First-principles data

At the PET-MAD-S 1.6 (machine-learned potential) level, TaCu in P4/nmm shows a lowest zone-centre optic mode frequency (negative when imaginary) of 86.22 cm⁻¹.
According to DFT-r2SCAN, HfZr2Cr2N5 in C2/m has a lowest zone-centre optic mode frequency (negative when imaginary) of 155.0 cm⁻¹.